Calculated properties

According to GGA-PBEsol, a (010) slab of Rb<sub>2</sub>P<sub>2</sub>MnS<sub>6</sub> (P2<sub>1</sub>/c) (12.2 Å film) has a highest spin moment of any atom of 4.301 Bohr magnetons.

At the r2SCAN+D3(BJ) level, a sheet of tolbachite (CuCl2) (C2/m) (2 layers) shows a highest spin moment of any atom of 0.551 Bohr magnetons.

At the HSEsol level, a (010) slab of FePt<sub>3</sub>Ga (C2/c) (7.2 Å film) shows a highest spin moment of any atom of 3.545 Bohr magnetons.

At the GGA-PBEsol level, Mn<sub>2</sub>CuAs<sub>2</sub>O<sub>8</sub> (P-1) shows a highest spin moment of any atom of 3.885 Bohr magnetons.